DFT results

slab model of the monoclinic HfO$_2$ (100) surface (P21/c, free-standing, 6 cation layers), ε$_{xx}$ = ε$_{yy}$ = -1.5%, clean slab by r²SCAN+rVV10 (remark: this method missed its lab check) -> surface relaxation of the metal-layer spacing d_1,2 compared with the bulk crystal (first layer outermost, mean of both surfaces) -2.0 %, surface relaxation of the metal-layer spacing d_2,3 compared with the bulk crystal (first layer outermost, mean of both surfaces) 0.2 %, surface relaxation of the metal-layer spacing d_3,4 compared with the bulk crystal (first layer outermost, mean of both surfaces) -0.3 %
isolated system of one neutral nitrogen atom and one neutral mercury atom, lowest-energy state found, classical scattering from the repulsive branch, as a function of c.m. collision energy by scalar-relativistic ωB97M-V (remark: not checked against measurements) -> momentum-transport cross section for collisions at 100 eV 2.98 Å², momentum-transport cross section for collisions at 300 eV 1.79 Å², momentum-transport cross section for collisions at 1000 eV 0.926 Å², momentum-transport cross section for collisions at 3000 eV 0.440 Å²
CoSi$_2$ (Fm-3m), cubic fluorite, shear plane (001), shear direction [100], all other σ$_{ij}$ = 0 by DFT-r2SCAN (remark: past the first instability in r2SCAN) -> shortest Si–Si bond length at peak stress among bonds present in the unstrained crystal 2.42 Å, d$_{max}$(Si–Si) at peak stress over the neighbour pairs of the undeformed lattice 3.31 Å, smallest cobalt–silicon separation at maximum stress between atoms that were neighbours at zero strain 2.27 Å, max. Co-Si interatomic distance at max. stress (zero-strain neighbor list) 2.42 Å
gas-phase reaction WOCl4(NH3) → WOCl4 + NH3 by ωB97M(2)//PBE0-D3(BJ) (remark: this method missed its lab check) -> BDE_298 98.0 kJ mol⁻¹